DFT results

According to ωB97M-V//ωB97X-D3(BJ), gaseous Si(iPr)Cl2 (name: dichloro(isopropyl)silicon) has a Si 3p share of the orbital emptied by vertical ionization of 45 %, a Cl 3p share of the orbital emptied by vertical ionization of 21 %, a Si 3s share of the orbital emptied by vertical ionization of 16 %, a C 2p share of the orbital emptied by vertical ionization of 11 %, a share of the orbital emptied by vertical ionization that lies outside the free atoms' occupied shells of 4 % and a root-mean-square radius of the orbital emptied by vertical ionization of 1.9 Å. According to ωB97M-V//ωB97X-D3(BJ), gaseous SiH2(NMe3) (name: dihydrido(trimethylamine)silicon) has a Si 3p share of the orbital emptied by vertical ionization of 64 %, a Si 3s share of the orbital emptied by vertical ionization of 22 %, a H 1s share of the orbital emptied by vertical ionization of 10 % and a root-mean-square radius of the orbital emptied by vertical ionization of 1.6 Å. At the ωB97M-V//ωB97X-D3(BJ) level, gaseous SiEtCl2 (name: dichloro(ethyl)silicon) shows a Si 3p share of the orbital emptied by vertical ionization of 45 %, a Cl 3p share of the orbital emptied by vertical ionization of 22 %, a Si 3s share of the orbital emptied by vertical ionization of 17 %, a C 2p share of the orbital emptied by vertical ionization of 10 %, a share of the orbital emptied by vertical ionization that lies outside the free atoms' occupied shells of 4 % and a root-mean-square radius of the orbital emptied by vertical ionization of 1.9 Å. At the ωB97M-V//ωB97X-D3(BJ) level, gaseous Ta(SiMe3)F4 (name: tetrafluoro(trimethylsilyl)tantalum) shows a Si 3p share of the orbital emptied by vertical ionization of 30 %, a Ta 5d share of the orbital emptied by vertical ionization of 29 %, a C 2p share of the orbital emptied by vertical ionization of 12 %, a Ta 6s share of the orbital emptied by vertical ionization of 11 %, a H 1s share of the orbital emptied by vertical ionization of 7 % and a F 2p share of the orbital emptied by vertical ionization of 4 %.